Simulation summary

[DD-PBE0 on HSE06 geometries] ordered Hf0.5Zr0.5O2 (space group Pc), hydrogen interstitial defect neighboring titanium substituting for hafnium, polar orthorhombic phase, Hf and Zr in alternate (001) planes, charge -3, spin 1, about C1 symmetry, nucleus: Zr with 7 O at 2.07 to 2.34 Å, 3.4 Å from the atom with the most spin (remark: not checked against measurements): quadrupolar coupling constant of ⁹¹Zr = 20.9 MHz
[HSE06 hybrid DFT] baddeleyite (zirconia), yttrium substituting for zirconium neighboring lanthanum substituting for zirconium, charge -1, spin 1/2, about C1 symmetry, nucleus: Zr with 7 O at 2.05 to 2.25 Å, 3.07 Å from the atom with the most spin (remark: this charge is never the stable one): quadrupolar coupling constant of ⁹¹Zr = -18.2 MHz, quadrupole asymmetry parameter = 0.38, net unpaired spin inside the atomic Voronoi polyhedron = -0.005 electrons, PAW-sphere s spin population of the atom = -0.001 electrons, d contribution to the site's PAW-sphere spin magnetisation = -0.003 electrons